- Co2TeSe in P4mm: r²SCAN+rVV10 crystallographic density Dx 6.71 g/cc, formation energy ΔEcp relative to the most competing phases 126 meV atom⁻¹, E_coh 3.89 eV atom⁻¹, N(EF) 0.69 per eV per atom
- CaLaCuO4 in I4mm: r2SCAN crystallographic density Dx 5.82 g/cc, formation energy ΔEcp relative to the most competing phases 37 meV atom⁻¹, E_coh 5.54 eV atom⁻¹
- cubic perovskite O3SrTa: PBEsol crystallographic density Dx 8.11 g/cc, N(EF) 0.22 per eV per atom
- F12Sb3Sc in #8: r²SCAN+D3 crystallographic density Dx 4.66 g/cc, formation energy ΔEcp relative to the most competing phases 62 meV atom⁻¹
- Fe6PRh in #139: r2SCAN crystallographic density Dx 7.90 g/cc, formation energy ΔEcp relative to the most competing phases 145 meV atom⁻¹, E_coh 4.68 eV atom⁻¹, N(EF) 0.48 per eV per atom
- ReTa in #221: PBE crystallographic density Dx 18.58 g/cc, E_coh 8.40 eV atom⁻¹, N(EF) 0.24 per eV per atom
- Li2UO4 in Pbam: r2SCAN crystallographic density Dx 6.43 g/cc, formation energy ΔEcp relative to the most competing phases 20 meV atom⁻¹, E_coh 5.75 eV atom⁻¹
- BaFe2O8Si2 in #157: r²SCAN+U crystallographic density Dx 3.57 g/cc, formation energy ΔEcp relative to the most competing phases 94 meV atom⁻¹
- tetragonal Cl5CsPb2 in #140: r²SCAN+rVV10 crystallographic density Dx 5.08 g/cc, formation energy ΔEcp relative to the most competing phases -20 meV atom⁻¹, E_coh 3.40 eV atom⁻¹
- AsCo2La2 in #166: PBE crystallographic density Dx 6.71 g/cc, formation energy ΔEcp relative to the most competing phases 91 meV atom⁻¹, E_coh 4.88 eV atom⁻¹, N(EF) 0.56 per eV per atom
- FeO(OH) in Pca21: r2SCAN crystallographic density Dx 4.46 g/cc, formation energy ΔEcp relative to the most competing phases 6 meV atom⁻¹, E_coh 4.61 eV atom⁻¹; vs experimental value: FeO(OH) (goethite (α), Pnma): density 4.3 g/cm³ (natural mineral)
- Na4O6Ti3 in #166: r2SCAN crystallographic density Dx 3.57 g/cc, formation energy ΔEcp relative to the most competing phases 36 meV atom⁻¹, E_coh 5.18 eV atom⁻¹, N(EF) 0.30 per eV per atom